Calculated properties

Crystal; Symmetry; System; Theory; Average outward displacement of the defect's nearest neighbors [angstrom]; Largest atomic shift in the host crystal [angstrom]
Ba3 Mo1 O9 Ti2; No. 164; neutral missing Ti atom (V_Ti), 30-atom cell; r2SCAN meta-GGA; 0.190; 0.251
Ba5 Ca1; No. 38; neutral Ba-on-Ca antisite (Ba_Ca), 36-atom cell; r2SCAN meta-GGA; 0.069; 0.091
ordered GaAs0.375Sb0.625; No. 6; neutral missing Sb atom (V_Sb) (site 1 of 5), 32-atom cell; r2SCAN meta-GGA; -0.792; 2.995
Cu1 La2 Si2 Zn1; No. 187; neutral Si-on-Cu antisite (Si_Cu), 24-atom cell; r2SCAN meta-GGA; 0.049; 0.060